A F-on-Se substitution (FSe) in zincblende ZnSe (F-43m) was studied in r²SCAN, where its Q_Bader(F), q = +1 equals -0.79 e and its Q_Bader(F), q = -1 equals -0.82 e. Within r²SCAN, an interstitial Co atom (Co_i) in monoclinic HfO2 (P2_1/c) is found to have a d_min(Co–O), q = +4 of 1.77 Å, a d_min(Co–O), q = +3 of 1.83 Å, a d_min(Co–O), q = +2 of 1.88 Å, a d_min(Co–O), q = 0 of 1.91 Å and a d_min(Co–O), q = -1 of 1.88 Å.